DFT results

monoclinic hafnia (P21/c), Sc_Hf-Sn_Hf pair, charge 0, spin 1/2, about C1 symmetry, nucleus: O with 2 Hf at 2.02 to 2.10 Å and 1 Sc at 2.05 Å, 2.76 Å from the atom with the most spin; r2SCAN on HSE06 geometries; quadrupole coupling eQVzz/h of ¹⁷O 0.87 MHz; net spin on the atom (in its Voronoi cell) 0.050 electrons